Within HSE06 on r2SCAN geometries, an H atom (neighbours Ga at 1.65 Å (which has 5 O), Ga at 1.72 Å (4 O); nearest O at 2.43 and 2.43 Å) at interstitial H (charge -1; as H on metal; nearest metals Ga at 1.6 Å, Ga at 1.7 Å, Ga at 2.7 Å, Ga at 3.1 Å and Ga at 3.1 Å) in amorphous In-Ga-O with In:Ga = 1:5 (remark: such values missed their lab check, which had only other elements; a learned potential made the glass; usually not the lowest form at this charge) is found to have a quadrupole coupling C_Q of ²H of 0.083 MHz and a field-gradient asymmetry η of 0.33.
Within DD-PBE0 on HSE06 geometries, the N$_{\mathrm{O}}$–W$_{\mathrm{In}}$ center in monoclinic ZnGaInO$_{4}$ (space group P2/m, No. 10) (Ga and Zn ordered in rows, charge +1, spin 1/2, on the In site with 6 O at a mean 2.19 Å and the O site with 1 Ga and 3 In at a mean 2.15 Å, about Cs symmetry, nucleus: O with 1 W at 2.02 Å, 1 Zn at 2.04 Å and 2 In at 2.22 to 2.23 Å, 2.02 Å from the atom with the most spin, mean of 2 alike) (remark: sensitive to the k-mesh; the sign means little, as η is near 1) is found to have a quadrupole coupling eQVzz/h of ¹⁷O of -1.19 MHz.
Within ωB97X-D3(BJ), gaseous TaH3F2 is found to have a dipole moment of 1.31 D.
diffusion of the pair of substitutional As and a vacancy on Si sites along the (114)[1-10] symmetric tilt grain boundary in C11b WSi2 was studied in RPBE (remark: not checked against measurements), where its segregation energy from the same defect in bulk WSi2 (negative if bound) equals -2.00 eV.
Within BEEF-vdW on rev-vdW-DF2 geometries, an ordered monolayer of the amine C8H19N (R-NH2 → RNH2*, R = octyl) on clean Re(0001) (3.81 × 10¹⁴ molecules/cm², 1 per cell) (remark: this kind of calculation missed its lab check; such changes were mostly too negative) is found to have a change in work function on coating of -2.60 eV.
SiH3Cl adsorbed on Si-terminated PtSi(011) (axes b < a < c) precovered with 15.8 Si per nm² (1.58 nm² cell) was studied in optB88-vdW//rev-vdW-DF2 (remark: the same calculation in rev-vdW-DF2 missed its lab check on clean surfaces; the search may have missed a lower arrangement of the layer), where its adsorption energy (negative if bound) equals -0.45 eV and its change in adsorption energy from the clean surface (positive if weaker) equals -0.05 eV.
The band of the antisymmetric C-H stretch of CH2 bonded to C and Ru (2 modes per cell) at the reacting site after the step Ru(dmbd)(CO)3 → Ru(dmbd)(CO)2* + CO (dmbd = 2,3-dimethylbutadiene) on β-Si$_{3}$N$_{4}$(0001) with NH$_{2}$ and NH coverages of 6.0 and 6.0 nm⁻² (lateral cell size 1.5 nm²) was studied in r2SCAN+rVV10 (remark: such values missed their lab check in r2SCAN+rVV10; the product may have lower forms), where its harmonic wavenumber of the band's lowest mode equals 3155 cm-1 and its harmonic wavenumber of the band's highest mode equals 3185 cm-1.
An O atom (bonded to 3 Al at 1.74 to 1.90 Å; 3.6 Å into the amorphous Al2O3 from the electrode's outer plane) in a stack of amorphous Al2O3 between TaN(001) electrodes was studied in r2SCAN ΔSCF (remark: atoms' shifts narrowly missed their lab check; one small model of the interface; the stack has a lower, rebuilt form; the oxide's binding energies are probably too high), where its core-level O 1s binding energy (from the Fermi level, calibrated to one measured line) equals 532.32 eV.